{"compound": "Ga2Al3PSb3As", "space_group": "C2, no. 5", "method": "HSE03", "remark": "doubtful: it includes the strain energy of another functional's geometry", "formation energy referenced to the Imm2 phases of Ga2Al3PAs4 and Ga2Al3PSb4 [meV per atom]": 11.07}